At the DFT-HSE06 level, a carbon interstitial (C_i) in β-Si3N4 (charge 0, spin 1, about Cs symmetry, nucleus: N with 1 C at 1.40 Å, part of the defect and with the most spin) shows a spin-up minus spin-down p occupation in the atom's PAW sphere of 1.032 electrons. According to RPBE//rev-vdW-DF2, *C2H4 + *O → *CH2CH + *OH on W(110) has an activation barrier from reactants adsorbed at infinite separation of 1.48 eV. At the r2SCAN+rVV10 level, one Rh atom on suspended single-layer 1H-MoSe2 with two vertically aligned Se vacancies, one per face (at the relaxed adatom position) shows a net atomic charge of Rh from Bader analysis of -0.18 e, a Hirshfeld spin moment of Rh of 0.80 Bohr magnetons, a total magnetisation of 1 Bohr magnetons and a shortest rhodium–molybdenum distance of 2.56 Å. According to PBE0-D3(BJ)//ωB97X-D3(BJ), gaseous TiCl2(OMe)2 (name: dichlorodimethoxotitanium) (remark: not checked against measurements) has a vertical IE of 10.31 eV, an adiabatic ionisation potential (AIP) of 9.82 eV, an E(neutral) − E(anion) with both at the neutral equilibrium geometry of 0.79 eV, an EA (adiabatic) of 1.59 eV and a vertical detachment energy of the anion of 2.23 eV. According to ωB97M-V//ωB97X-D3(BJ), the gas-phase dissociative electron attachment e⁻ + Te(SiMe3)2 → Te(SiMe3)⁻ + SiMe3 (remark: not checked against measurements) has a thermodynamic threshold energy at 0 K of 0.85 eV. At the LAK on r2SCAN geometries level, an In atom (bonded to 5 O; 2.69 Å from the defect) at interstitial H (charge +1; as a hydroxyl; nearest metals In at 2.5 Å, In at 2.5 Å, In at 2.7 Å, In at 2.8 Å and In at 2.9 Å) in In2O3 with an amorphous structure (remark: such values missed their lab check, which had only other elements; a learned potential made the glass; the sign means little, as η is near 1) shows a QCC C_Q for In-115 of 126 MHz. At the DFT-r2SCAN level, Ti-site Si at the (113) twin boundary in the C54 phase of TiSi2 (substituting for Ti 3.5 Å from the boundary plane, one antisite atom per 0.72 nm², with a the shortest axis and c the longest) (remark: not checked against measurements) shows a segregation energy relative to a substitutional site in bulk TiSi2 (negative = favorable segregation) of -0.68 eV. According to DFT-r2SCAN, an O atom (bonded to 1 Ga and 3 Zn at 1.89 to 2.07 Å) in a-In–Ga–Zn–O with cation ratio In:Ga:Zn = 1:3:2 (quenched structure 4, no defects) (remark: such values missed their lab check; a learned potential made the glass) has a nuclear quadrupole coupling constant C_Q of ¹⁷O of -2.03 MHz and an asymmetry η_Q of the quadrupole coupling tensor of 0.69.